gas-phase dissociative ionization e⁻ + SiCl3(OiPr) → SiCl2(OiPr) + Cl⁺ + 2 e⁻ by ωB97M-V//ωB97X-D3(BJ) (remark: not checked against measurements) => 0 K thermochemical limit for the reaction 17.89 eV
cubic diamond (carbon), carbon-vacancy-assisted migration of carbon-site germanium, path: the lowest for long-range travel, charge -2 by HSE06 (remark: the same calculation in r2SCAN missed its lab check) => minimum eigenvalue of ΔP_ij = P_ij(saddle) − ⟨P_ij(ground state)⟩, averaged over orientations, P being the elastic dipole tensor (positive for expansion) -24.8 eV, ΔP_2 (ΔP_1 ≤ ΔP_2 ≤ ΔP_3), principal values of the saddle-point elastic dipole minus the orientation-averaged ground-state dipole, positive = expansive 24.4 eV, largest eigenvalue of ΔP_ij = P_ij(saddle) − ⟨P_ij(ground state)⟩ averaged over orientations (positive for lattice expansion) 46.1 eV
pseudomorphic Mg overlayer on clean TaC(100) by PBEsol (remark: the same calculation in r2SCAN+rVV10 missed its lab check on wetting) => energy per atom to add ML 1, referenced to strain-free bulk metal (negative if wetting) -0.27 eV, energy per atom to add ML 2, referenced to strain-free bulk metal -0.02 eV, energy per atom to add ML 3, referenced to strain-free bulk metal 0.03 eV, γ(1 ML/substrate) − γ(bare substrate), with μ_metal = E_bulk -0.44 J m-2, mean adatom binding energy in the first ML, gas-phase atom reference (positive = bound) 1.99 eV
one Zr atom on a free-standing pristine NbS₂ monolayer with the trigonal prismatic 1H structure by rev-vdW-DF2 (remark: not checked against measurements) => E_b for penetration through the sheet, from the landing site 3.34 eV
interstitial H₂ molecule in amorphous In-Ga-Zn oxide (In:Ga:Zn = 1:3:2), mean across sites adjacent to voids by HSE06 (remark: a learned potential made the glass; not checked against measurements) => lowest single-hop E_a (H₂ → metal–H + OH, q = 0) 0.81 eV, minimum activation energy for a single H₂ diffusion jump in the 0 charge state 0.94 eV
amorphous InGaZnO₄ capped with amorphous HfO₂, Zn atom (bonded to 4 O at 1.89 to 2.14 Å; 2.4 Å from the defect's centre; 6.8 Å into the amorphous InGaZnO4 from the interface) at an O vacancy (charge +2; 6.5 Å into the amorphous InGaZnO4 from the interface) in a stack by HSE06 ΔSCF (remark: atoms' shifts narrowly missed their lab check; one small model of the interface) => ΔBE (Zn 2p, same atom, with defect minus without) 1.02 eV
gas-phase reaction e + OsOF → OsF + O⁺ + 2e by r²SCAN-D4//ωB97X-D3(BJ) (remark: not checked against measurements; includes a large, rough spin-orbit shift) => 0 K thermochemical limit for the reaction 19.64 eV
amorphous indium gallium zinc oxide with an atomic ratio of In:Ga:Zn = 3:2:1, O atom (bonded to 1 In, 1 Ga and 1 Zn; 2.85 Å from the defect) at an O vacancy holding two H (charge +2; as one H on metal and a hydroxyl; the missing O was bonded to 2 In, 1 Ga and 1 Zn; nearest metals Ga at 1.9 Å, Zn at 2.4 Å, In at 2.7 Å, In at 3.0 Å and In at 3.7 Å) by r2SCAN (remark: such values missed their lab check; a learned potential made the glass) => ¹⁷O QCC (C_Q) 5.28 MHz, electric field gradient asymmetry parameter 0.58
alpha-quartz silicon dioxide [P3₂21], (Cuᵢ + N_O) complex, charge +1, spin 1/2, about C1 symmetry, nucleus: O with 2 Si at 1.64 to 1.67 Å and 1 Cu at 2.20 Å, 2.2 Å from the atom with the most spin by HSE06 => ¹⁷O Fermi contact term -24.4 MHz, ¹⁷O dipolar hyperfine coupling T (A∥ = a_iso + 2T) -4.69 MHz, net spin within the atom's Voronoi cell 0.023 electrons, l = 0 projected spin population in the atom's PAW sphere 0.003 electrons, p-projected spin magnetization within the atom's PAW sphere 0.020 electrons
clean m-ZrO₂(1̄11), Cl atom (bonded to 2 Zr of the surface) of reacted SiMe3Cl (split into C3H9Si (on O) and Cl (on Zr)), coverage 0.75 × 10¹⁴ cm⁻² by HSE06 ΔSCF on r²SCAN+rVV10 geometries (remark: not checked against measurements; other products may be lower) => Cl 2p3/2 core-electron binding energy (CEBE) shift referenced to Cl attached to Si in an isolated Si(CH3)3Cl molecule -2.15 eV
the aqueous cleavage of the Ge-H bond of GeH(SiH3)(OH)-H (a cluster model of SiGe) by HF2⁻, 3 further explicit waters, etchant at 1 mol/L, associative path by ωB97M-V/C-PCM//B3LYP-D4 (remark: this method missed its lab check; ωB97M-V's barriers for Ge and SiGe are far above those from measured etch rates) => Gibbs free energy barrier at 25 °C (largest rise from the reactants or any preceding minimum) 118.5 kJ/mol, log10 of the pseudo-first-order Eyring rate constant per bond in s⁻¹ at 25 °C and 1 mol/L etchant -8.0
the gas-phase reaction GeMe3(OH) → GeMe2(OH) + Me by a collision-limit estimate on CCSD(T)//PBE0-D3(BJ) (remark: not checked against measurements) => upper-bound log10 k(p→∞) at 200 °C, with k in s⁻¹ -18.8, upper-bound log10 k(p→∞) at 300 °C, with k in s⁻¹ -12.3, upper-bound log10 k(p→∞) at 400 °C, with k in s⁻¹ -7.7
CHCHCHC adsorbed on the (110) facet of Mo₃Si with Si as the terminating layer by r²SCAN+rVV10//rev-vdW-DF2 (remark: the same calculation in rev-vdW-DF2 missed its lab check) => formation energy (reference species: CH₄(g), H₂(g)) 4.98 eV
a-InGaZnO (In:Ga:Zn = 1:1:2) with one O atom replaced by Cl, original local environment of the O site: 2 Zn at 1.98 and 2.13 Å, 2 In at 2.11 and 2.21 Å by HSE06 (remark: a learned potential made the glass; not checked against measurements; one site in one model) => (+1/-1) level's depth below the conduction band minimum -1.39 eV
Σ25 (430)[001] symmetric tilt grain boundary in CsCl-type RuAl by r2SCAN (remark: may depend on the cell's size) => d_min(Al-Al) 2.65 Å, shortest Al–Ru interatomic distance 2.40 Å, d_min(Ru-Ru) 2.36 Å
Al₃Zr₄ [P6/mmm] by r2SCAN => unit-cell parameter a 5.443 Å, lattice parameter c 5.382 Å [expt.: a = 5.424, c = 5.405 Å (hexagonal)]
amorphous InGaZnO4 (cooled at 3 K/ps), O atom (bonded to 1 In, 1 Ga and 1 Zn; 3.79 Å from the defect) at an O vacancy holding two H (charge +2; as one H on metal and a hydroxyl; the missing O was bonded to 1 In, 1 Ga and 1 Zn; nearest metals In at 2.0 Å, Ga at 2.0 Å, Zn at 2.5 Å, Zn at 2.9 Å and Ga at 2.9 Å) by r2SCAN (remark: not checked against measurements; a learned potential made the glass; without the cell's charged background, about 0.2 eV higher per unit of positive charge; with the core hole its sign may differ) => initial-state O 1s core-level binding energy shift relative to the O average in the defect-free film 0.27 eV, initial-state chemical shift of the O 1s XPS binding energy from the same atom's defect-free value 0.23 eV
4H-silicon carbide, S_Si, charge-state-specific ground-state geometry by r2SCAN (remark: not checked against measurements) => lowest diagonal component of the elastic dipole tensor in its principal axes, for charge state +2 and a Fermi level at the valence band edge (positive if it swells the crystal) -10.1 eV, intermediate principal value of the elastic dipole tensor (positive = expansive) for charge state +2, Fermi level at the VBM -1.0 eV, largest eigenvalue of the defect force-dipole tensor at charge +2, with the Fermi level at the valence band edge (positive when the defect expands the lattice) -1.0 eV
amorphous Al2O3 with 7.2 OH per nm², tetrakis(dimethylamido)molybdenum adsorbed, 1.11 nm² cell by transition-state theory on r²SCAN+rVV10 (remark: not checked against measurements; a lower, reacted state exists; a structure isn't fully relaxed; one patch of a glass that a learned potential made; the slab has a lower form) => Arrhenius activation energy E_a,des for desorption of the intact molecule, T = 250 °C 1.32 eV, log10 of the desorption prefactor of the molecularly adsorbed species in s⁻¹ at 250 °C 21.9, base-10 logarithm of the rate constant for desorption of the intact molecule in s⁻¹ at 150 °C 6.1, base-10 logarithm of the rate constant for desorption of the intact molecule in s⁻¹ at 250 °C 9.2, base-10 logarithm of the rate constant for desorption of the intact molecule in s⁻¹ at 350 °C 11.2, base-10 logarithm of the rate constant for desorption of the intact molecule in s⁻¹ at 450 °C 12.6
the aqueous cleavage of the Si-O bond of Si(OH)-O at a corner of the cube Si8O12, whose other corners bear H (a cluster model of SiO2) by HF with H3O⁺, 3 further explicit waters, etchant at 1 mol/L, its parts already together, associative path by r²SCAN-D4/SMD//B3LYP-D4 (remark: this method missed its lab check) => ΔG_RC relative to isolated reactants (T = 25 °C) 24.0 kJ/mol, Gibbs free energy difference ΔG at 25 °C of transition state 1 (Si-F formation accompanied by H transfer) with respect to the sum of the isolated reactants 86.3 kJ/mol, relative free energy ΔG of the adduct IM1 at 25 °C (separated reactants taken as zero) 28.1 kJ/mol, Gibbs free energy of the second intermediate (adduct) relative to the separated reactants at 25 °C 44.5 kJ/mol, free energy of the third transition state (Si-O bond breaking with hydrogen transfer) with respect to the isolated reactants at 25 °C 60.8 kJ/mol, Gibbs free energy change from the separated reactants to the product complex at 25 °C 11.5 kJ/mol
Si₄₄N₆₂H₂₆ supercell representing amorphous SiN:H with 20 at% H, one CO molecule by r²SCAN on r²SCAN+rVV10 geometries (remark: not checked against measurements; the glass is a bond-switching model; for the intact gas, which may also react with the glass) => binding energy at the deepest site in the host (free gas as zero, negative if bound, median across 5 cells) 0.26 eV
amorphous In-Zn oxide (In:Zn = 1:3), O atom (neighbours Zn at 2.01 Å (which has 4 O), Zn at 2.03 Å (4 O), Zn at 2.06 Å (5 O), In at 2.24 Å (4 O), Zn at 2.29 Å (5 O); 3.38 Å from the defect) at an O vacancy (charge +1; the missing O was bonded to 2 In and 2 Zn; nearest metals In at 1.8 Å, Zn at 2.3 Å, In at 2.6 Å, Zn at 3.2 Å and Zn at 3.3 Å) by LAK on r²SCAN geometries (remark: a learned potential made the glass; it may ionize in a larger cell; this form is never the stable one in HSE06) => site-projected s spin magnetisation (PAW sphere) 0.004 electrons, p-projected spin density integrated over the atomic PAW sphere 0.038 electrons
H2 adsorbed on bare monoclinic HfO2(-111), coverage 0.76 per nm², intact by ωB97M-V//r²SCAN+rVV10 => adsorbate binding energy E_b (more negative = stronger binding) -0.21 eV
ruthenium metal [P6₃/mmc], cobalt diffusing by the vacancy mechanism, substitutional on the Ru site, paired with V_Ru by r2SCAN (remark: this method missed its lab check on differences between solutes) => activation energy of diffusion with equilibrium vacancies 4.71 eV, activation energy of diffusion at a fixed vacancy concentration 1.89 eV
the reaction SiHCl2* → SiHCl* + Cl* on Si-terminated MnP-type RhSi(011) (axes b < a < c) by rev-vdW-DF2 (remark: this method missed its lab check) => intrinsic activation energy of the surface step, from the adsorbed reactant 0.05 eV
reaction of H₂SO₄ with Al(OH)₂(H₂O)–NHAl(OH)₂(H₂O) (model compound for AlN) that cleaves the Al–N linkage in aqueous solution, pathway with the new ligand coordinating to the metal first, 3 additional explicit waters, preformed etchant complex at 1 mol/L by B3LYP-D4/C-PCM (remark: this method missed its lab check; the metal has fewer neighbors than in many solids, so may react far more easily than its film; the metal may hold too few waters; ωB97M-V's barriers on metals are below measured ones; forms with a further bridge, which can be much lower, were left out) => ΔG(lower → upper point) at T = 25 °C using the barrier-determining pair from ωB97M-V 72.7 kJ/mol
amorphous indium gallium zinc oxide with an atomic ratio of In:Ga:Zn = 5:1:3, In atom (bonded to 6 O; 2.72 Å from the defect) at interstitial H (charge -1; as H on metal; nearest metals In at 1.8 Å, Zn at 1.9 Å, In at 2.7 Å, Zn at 2.8 Å and Zn at 3.6 Å) by HSE06 on r²SCAN geometries (remark: such values missed their lab check, which had only other elements; a learned potential made the glass; usually not the lowest form at this charge) => indium-115 quadrupolar coupling C_Q -202 MHz
gas-phase addition pathway from WO₂Cl₂ + NH₃ to WO(NH₂)(OH)Cl₂ by PW6B95-D3(BJ)//ωB97X-D3(BJ) (remark: not checked against measurements) => molar reaction enthalpy Δ_rH at T = 298 K -8.6 kJ/mol
rutile TiO₂/SiO₂ (110) superlattice, 1 and 1 cation planes in turn, stress-free, space group Pmm2, the ideal rutile cell's axes a ≤ b by LDA (remark: not checked against measurements) => unit cell parameter a 4.400 Å, b-axis lattice constant 4.400 Å, lattice parameter c 2.781 Å, V per formula unit 26.92 Å3, maximum lattice angle deviation from 90° 0.1 °
AlMo₃ [Pm3̄n], Mo_Al by r²SCAN + dilute-defect thermodynamics (remark: not checked against measurements) => effective formation energy at 300 °C in the stoichiometric crystal 1.36 eV, apparent activation energy of defect formation at 300 °C for a 0.2 at.% Al excess 2.73 eV, apparent activation energy of defect formation at 300 °C for a 0.2 at.% Mo excess 0.00 eV
diamond cubic silicon [Fd3̄m], Cu_Si, net charge 0, electron spin 1/2, roughly Cs local symmetry by DD-PBE0 on HSE06 geometries (remark: not the lowest state that a search found; not HSE06's ground state; may be spin-contaminated; sensitive to the k-mesh) => integrated spin density summed over all Cu sites 0.16 electrons, integrated spin density summed over all Si sites 0.84 electrons
Cl⁻ formation from gaseous SiFCl by electron-induced ion-pair dissociation, leaving SiF⁺ by CCSD(T)//ωB97X-D3(BJ) (remark: not checked against measurements) => 0 K thermochemical limit for the reaction 8.45 eV